With rSCAN, we obtain for AgNi3Al4 [P4/mmm] a calculated energy gap of 0.00 eV. Calculations on Pd2MnNiO4 [P2/m] with r2SCAN (remark: doubtful: it includes the strain energy of another functional's geometry) yield an E_form of -1.25 eV atom⁻¹. Calculations on a freestanding sheet of MnTiCl₆ (+2.4% biaxial strain in its plane) with HSEsol yield an ionization potential of 7.79 eV. With LDA, we obtain for Fe₂Pt₃ [R-3m, No. 166] (-0.5% biaxial strain in the (0001) plane) a calculated energy gap of 0.00 eV. Calculations on Mn2HfTiO6 [R3] with LDA (remark: doubtful) yield an orientationally averaged effective hole mass (harmonic average) of 3.784 m_0. With PET-MAD-S 1.6 (machine-learned potential), we obtain for TiTaNb₂N₄ [P3m1, No. 156] a VRH shear modulus G of 217.3 GPa, an isotropic Young's modulus in the Voigt–Reuss–Hill (VRH) scheme of 507.9 GPa, a second-order elastic constant C11 of 527.1 GPa, a second-order elastic constant C12 of 114.8 GPa, a second-order elastic constant C13 of 84.25 GPa and a second-order elastic constant C33 of 690.9 GPa. Calculations on AgAlSSe [Cc] (+1.5% biaxial strain in the (010) plane) with MACE-MPA-0 (machine-learned potential) yield a strain-induced change in total energy of 2.632 meV atom⁻¹ and an average in-plane stress (tensile positive) of 1.193 GPa. With PET-OMAD-S (machine-learned potential), we obtain for WAlN₂ [P3m1, No. 156] (-1.2% biaxial strain in the (0001) plane) a volume per atom of 10.9 Å3/atom. Calculations on aluminum antimonide [Fm-3m, No. 225] (on the lattice of InSb) with PBE yield a DOS near EF (about ±0.2 eV) of 0.729 states/eV per atom and a ⟨vF⟩ of 8.181 10⁵ m/s. With MACE-MPA-0 (machine-learned potential), we obtain for Zn2SnSiO6 [R3] a lowest q = 0 optical phonon frequency ν_opt (minus sign if imaginary) of 95.05 cm⁻¹. With PBEsol, we obtain for K2PdC2 [P-3m1] (-1.5% biaxial strain in the (10-10) plane) (remark: doubtful) an orientationally averaged effective hole mass (harmonic average) of 0.673 m_0. Calculations on ZnPbO₂ [P4mm, No. 99] (-2% uniaxial strain along [100]) with HSE06@PBE yield a calculated smallest valence-to-conduction band gap at the same k-point of 3.049 eV. With PBE+U, we obtain for Cs₂K₂Mn₃O₆ [C2/m, No. 12] a net spin moment of 0.00 μB/atom. With SevenNet-0 (machine-learned potential), we obtain for AgCu2Ni [F-43m] a second-order elastic constant C11 of 119.9 GPa, a second-order elastic constant C12 of 138.9 GPa and a second-order elastic constant C44 of 50.82 GPa. With spline MEAM (force field), we obtain for α-Ti [P63/mmc] a second-order elastic constant C44 of 54.99 GPa, a ν (Hill average) of 0.314, a longitudinal sound velocity vl (polycrystalline) of 6.224 km/s, a transverse sound velocity vt of the polycrystalline aggregate of 3.241 km/s and a Debye temperature from elastic constants of 416.6 K. In the lab, Ti (P63/mmc) shows a C44 of 46.7 GPa (hcp, single crystal, 298 K), a Poisson's ratio of 0.35 (298 K), a longitudinal speed of sound of 6.3 km/s, a transverse speed of sound of 3125 m/s, or 3.125 km/s (298 K) and a Debye temperature of 430 K (hcp). Calculations on GaAl₅N₆ [Pm, No. 6] with PBEsol yield a calculated smallest valence-to-conduction band gap at the same k-point of 3.134 eV. With PBEsol, we obtain for Fe2CoNiB4 [Pm] (+1% biaxial strain in the (010) plane) a lattice constant a of 3.978 angstrom, a unit cell dimension b of 2.957 angstrom, a cell parameter along the c axis of 5.256 angstrom, a mass density of 7.321 g/cm^3, a mean distance to the closest neighbouring atom of 1.948 angstrom and a distance from cobalt to the closest atom in its first coordination shell of 2.093 angstrom. Calculations on Sc2InGaO6 [P-6m2] with HSE06 yield a calculated smallest valence-to-conduction band gap at the same k-point of 3.950 eV. Calculations on ZrTi9Ge6 [Amm2] (at 3 GPa) with PBE yield a volume per atom of 16.4 Å3/atom. Calculations on VCoSi [F-43m, No. 216] with GW (G0W0@PBE) yield a calculated energy gap of 0.80 eV. Calculations on KLiSe [P4/nmm, No. 129] with HSE06 yield a calculated energy gap of 3.64 eV. Calculations on In₂CeAs₂ [P-3m1, No. 164] with PET-OMat-S (machine-learned potential) yield a lowest q = 0 optical phonon frequency ν_opt (minus sign if imaginary) of 61.23 cm⁻¹. Calculations on Sc₃In₂N₅ [R-3m, No. 166] (-1.2% uniaxial strain along [0001]) with PBEsol yield a volume per atom of 11.7 Å3/atom. Calculations on CdZn₃Te₄ [P3m1, No. 156] (+1.2% biaxial strain in the (0001) plane) with r2SCAN yield a CBM effective mass of 0.12 m_0.